Simulation summary

Compound & Symmetry & Method & Result \\
\hline
Rb₃Mg₂PaSe₆ & C2/m & r2SCAN+rVV10 & Rb 4p PDOS per atom integrated over occupied states 6.0; Rb 4p-band center vs. VBM (occupied states) -10.49 eV; Pa 6d PDOS per atom integrated over occupied states 2.7; Pa 5f PDOS per atom integrated over occupied states 1.7; Pa 5f-band center vs. VBM (occupied states) -0.75 eV; Se 4p PDOS per atom integrated over occupied states 5.0 \\
Ti2PtAs2 & P63/mmc & r2SCAN & As 4p PDOS per atom integrated over occupied states 3.8; occupied As 4p band centre relative to EF -4.52 eV \\
RbYbI₃ & Pnma & r2SCAN+rVV10 & Rb 4p PDOS per atom integrated over occupied states 6.0; Rb 4p-band center vs. VBM (occupied states) -12.91 eV; Yb 5d PDOS per atom integrated over occupied states 1.5; Yb 4f PDOS per atom integrated over occupied states 14; Yb 4f-band center vs. VBM (occupied states) -0.06 eV; I 5p PDOS per atom integrated over occupied states 5.4 \\
BaCu₅As₃ & Cmcm & r2SCAN & Ba 5p PDOS per atom integrated over occupied states 6.0; occupied Ba 5p band centre relative to EF -13.57 eV; Cu 3d PDOS per atom integrated over occupied states 9.7; occupied Cu 3d band centre relative to EF -3.12 eV; As 4s PDOS per atom integrated over occupied states 1.7; occupied As 4s band centre relative to EF -11.42 eV \\
C₆H₄N₆ & P2₁/c & r2SCAN+rVV10 & C 2p PDOS per atom integrated over occupied states 2.8; C 2p-band center vs. VBM (occupied states) -5.12 eV; H 1s PDOS per atom integrated over occupied states 0.7; H 1s-band center vs. VBM (occupied states) -6.01 eV; N 2p PDOS per atom integrated over occupied states 2.9; N 2p-band center vs. VBM (occupied states) -5.68 eV \\
MnNbMoO₆ & P4₂nm & r2SCAN+U & O 2p PDOS per atom integrated over occupied states 4.9; O 2p-band center vs. VBM (occupied states) -4.08 eV \\
C10H13NO5 & P-1 & r2SCAN+rVV10 & C 2p PDOS per atom integrated over occupied states 2.7; C 2p-band center vs. VBM (occupied states) -4.75 eV; H 1s PDOS per atom integrated over occupied states 0.5; H 1s-band center vs. VBM (occupied states) -6.01 eV; O 2p PDOS per atom integrated over occupied states 4.9; O 2p-band center vs. VBM (occupied states) -3.13 eV \\
Ag₃InF₇ & Cm & r2SCAN & Ag 4d PDOS per atom integrated over occupied states 9.7; occupied Ag 4d band centre relative to EF -1.57 eV; In 5s PDOS per atom integrated over occupied states 0.4; occupied In 5s band centre relative to EF -6.45 eV; In 5p PDOS per atom integrated over occupied states 0.5; occupied In 5p band centre relative to EF -4.84 eV \\
CrNiRhPt & Pmmm & r2SCAN & Cr 3d PDOS per atom integrated over occupied states 4.9; occupied Cr 3d band centre relative to EF -2.36 eV; Ni 3d PDOS per atom integrated over occupied states 8.7; occupied Ni 3d band centre relative to EF -2.15 eV; Rh 4d PDOS per atom integrated over occupied states 8.3; occupied Rh 4d band centre relative to EF -2.90 eV \\
Fr₃PuO₄(OH)₂·3H₂O & C2/c & r2SCAN+U & H 1s PDOS per atom integrated over occupied states 0.4; H 1s-band center vs. VBM (occupied states) -6.59 eV \\
Y₈PdAg₂ & C2/m & r2SCAN & Y 4d PDOS per atom integrated over occupied states 2.1; occupied Y 4d band centre relative to EF -1.28 eV; Pd 4d PDOS per atom integrated over occupied states 9.2; occupied Pd 4d band centre relative to EF -3.50 eV; Ag 4d PDOS per atom integrated over occupied states 9.7; occupied Ag 4d band centre relative to EF -5.27 eV \\
La2Mg4CoPt & Amm2 & r2SCAN & Pt 5d PDOS per atom integrated over occupied states 9.2; occupied Pt 5d band centre relative to EF -3.53 eV \\